Simulation summary

formula & space group & theory & remark & isotropic aggregate VP [km s⁻¹] & transverse sound velocity vt of the polycrystalline aggregate [km s⁻¹] & θD from elastic constants [K] \\
\hline
MnGa12 & Im-3 & r2SCAN & doubtful & 3.550 & 1.767 & 229.7 \\